Crystal; Case; Method; Remark; Segregation energy from substitutional solution in the CoSi bulk (negative when the solute is bound) [eV]
Si substituting for Co at the B20 CoSi(001)/O-terminated α-quartz SiO2(0001) coincidence interface; substituting for Co 1.3 Å from the interface plane, one antisite atom per 1.54 nm², matched at 8:7 surface cells, rotated by 0°, SiO2 strained by 2.9% and 1.8%; r²SCAN; "not checked against measurements; an idealized interface, with no sites tried inside the SiO2; the partner has distorted; the host has moments that may be an artifact; the interface was relaxed in a higher electronic state"; -2.77
Si substituting for Co at the coincidence interface of B20 CoSi(001) with TiN(001); substituting for Co 0.9 Å from the interface plane, one antisite atom per 0.77 nm², matched at 4:9 surface cells, rotated by 0°, TiN strained by -2.4% and -2.4%; r²SCAN; "not checked against measurements; an idealized interface, with no sites tried inside the TiN; the host has moments that may be an artifact; the interface was relaxed in a higher electronic state"; -1.69
Cl substituting for Si at the coincidence interface of B20 CoSi(001) with Ta-terminated WC-type TaN(0001); substituting for Si 0.4 Å from the interface plane, one solute atom per 1.54 nm², matched at 8:21 surface cells, rotated by 0°, TaN strained by -0.5% and -1.5%; r²SCAN; "not checked against measurements; an idealized interface, with no sites tried inside the TaN; the host has moments that may be an artifact; the interface was relaxed in a higher electronic state; the solute relaxes over 1 Å off that site"; -1.85